Computed values

Task: estimate the GGA-PBEsol result for neutral interstitial H in InAl3PAs3 (No. 156) (48-atom supercell).
Answer: total spin magnetic moment of the cell 0.998 μB and largest on-site spin moment 0.059 μB

Task: estimate the r2SCAN meta-GGA result for a neutral Al monovacancy (site 1 of 5) in InAl7N8 (No. 8) (32-atom supercell).
Answer: total spin magnetic moment of the cell 3 μB and largest on-site spin moment 0.602 μB

Task: estimate the r2SCAN+rVV10 result for a neutral Mg antisite on the Ga site (site 2 of 2) in Mg3Ga2GeO8 (No. 8) (28-atom supercell).
Answer: total spin magnetic moment of the cell 1 μB and largest on-site spin moment 0.482 μB

Task: estimate the BEEF-vdW result for Se replacing Br (site 1 of 2) in Sc7CoBr12 (No. 148) (x_Se = 4.17%).
Answer: total spin magnetic moment of the cell 0.999 μB and largest on-site spin moment 0.127 μB

Q: What does r2SCAN+D3(BJ)-ATM give for a neutral I monovacancy (site 2 of 4) in a sheet of ZrTiI4 (36-atom supercell)?
A: The total spin magnetic moment of the cell is 1 μB and the largest on-site spin moment is 1.099 μB.

Q: What does DFT-LDA give for Ir replacing Mo in barium molybdate(VI) (BaMoO4) (No. 15) (substituted fraction x = 1/4)?
A: The total spin magnetic moment of the cell is 1 μB and the largest on-site spin moment is 0.447 μB.

Task: estimate the TASK result for Rb replacing Ba (12-fold site) in Ba3SrTa2O9 (No. 164) (x_Rb = 16.7%).
Answer: total spin magnetic moment of the cell 1 μB and largest on-site spin moment 0.105 μB

Q: What does r2SCAN+D3(BJ) give for Se replacing I in ZrVI6 (No. 162) (substituted fraction x = 1/18) (remark: not the ground state)?
A: The total spin magnetic moment of the cell is 8 μB and the largest on-site spin moment is 2.636 μB.

Task: estimate the r2SCAN+SOC result for a neutral Al monovacancy (site 6 of 6) in Al3NP2 (No. 156) (48-atom supercell) (remark: doubtful: the moment doesn't fit the electron count, so bands are partly filled on this k-mesh).
Answer: total spin magnetic moment of the cell 1.985 μB, largest on-site spin moment 0.438 μB and highest atom-resolved orbital moment mL in absolute value 0.000 μB

Q: What does optPBE-vdW give for Cr replacing Ge (site 2 of 2) in trigermanium tetranitride (Ge3N4) (No. 159) (substituted fraction x = 1/12)?
A: The total spin magnetic moment of the cell is 2 μB and the largest on-site spin moment is 1.752 μB.

Q: What does DFT-LDA give for C substituting for O (next to 1 Sn) in Ruddlesden-Popper Ba2SnO4 (I4/mmm) (25% C)?
A: The total spin magnetic moment of the cell is 2 μB and the largest on-site spin moment is 1.144 μB.

Task: estimate the vdW-DF-cx result for Bi replacing Cu in H2CuSe2O6 (No. 14) (substituted fraction x = 1/4) (remark: not the ground state).
Answer: total spin magnetic moment of the cell 2 μB and largest on-site spin moment 0.450 μB